C14H24AuKN2O6S2 (P-1) / r2SCAN+rVV10 / unsigned quadrupole coupling constant (QCC) of N: 3.19 MHz / highest pure quadrupole resonance frequency of nitrogen: 2.64 MHz / Vzz at the S nucleus: 20.7 ×10²¹ V/m² / ηQ(S): 0.77 / unsigned quadrupole coupling constant (QCC) of S: 34.8 MHz / highest pure quadrupole resonance frequency of sulfur: 19.0 MHz
Mg5BaSi2 (Immm, no. 71) / r2SCAN meta-GGA / imaginary part of the dielectric constant due to interband transitions at 3 eV: 19 / imaginary part of the dielectric constant due to interband transitions at 5 eV: 3.6
WVP4 (Cm, no. 8) / r2SCAN meta-GGA / n(V 3d) per atom summed over filled states: 4.1 / normalized first moment of the occupied V 3d projected density of states about EF: -2.51 eV / n(W 5d) per atom summed over filled states: 5.2 / normalized first moment of the occupied W 5d projected density of states about EF: -3.90 eV / n(P 3p) per atom summed over filled states: 3.4 / normalized first moment of the occupied P 3p projected density of states about EF: -4.58 eV
SnCaBaSb2 (Cmc21, no. 36), 119Sn Mössbauer resonance / r2SCAN+rVV10 / isomeric shift of Sn referred to CaSnO3 or SnO2: 2.76 mm/s / nuclear quadrupole splitting of Sn: 0.62 mm/s / Vzz at the Sn nucleus: -7.40 ×10²¹ V/m² / ηQ(Sn): 0.20
C10H8CaF4O6 (C2/c, no. 15) / r2SCAN+rVV10 / mean Ca Bader volume: 11.6 Å3 / mean H Bader volume: 6.1 Å3 / mean C Bader volume: 8.4 Å3 / mean O Bader volume: 15.4 Å3 / mean F Bader volume: 15.6 Å3
InBO2 (P41, no. 76) / r2SCAN meta-GGA / non-SOC r2SCAN band gap: 1.66 eV
MnPd2Cu (P4/mmm) / r2SCAN meta-GGA / elastic constant C11: 220 GPa / elastic constant C12: 99.4 GPa / elastic constant C13: 145 GPa / elastic constant C33: 186 GPa / elastic constant C44: 97.5 GPa / elastic constant C66: 66.8 GPa
Sc8GaTe3 (Pm) / r2SCAN meta-GGA / net magnetic moment μ: 0.02 μB per atom